Q: What does r²SCAN give for Ba₂MgSi₂O₇ (space group C2/c, no. 15)?
A: The highest phonon frequency is 1054 cm-1, the highest longitudinal phonon frequency at gamma is 1054 cm-1, the mean phonon frequency is 417 cm-1, the Debye temperature of the mean phonon frequency is 800 K, the widest phonon gap is 171 cm-1 and the zero point energy is 77.5 meV/atom.

Task: estimate the r²SCAN result for BaMg(SO4)2 (space group R-3) (at 600 K).
Answer: lattice thermal conductivity 1.5 W/(m K), isotopically pure lattice thermal conductivity 1.5 W/(m K), lattice thermal conductivity in 100 nm grains 1.3 W/(m K), lattice thermal diffusivity 0.52 mm²/s, isochoric heat capacity 2.80 MJ/(m³ K) and heat capacity weighted anharmonic linewidth percent of frequency 5.2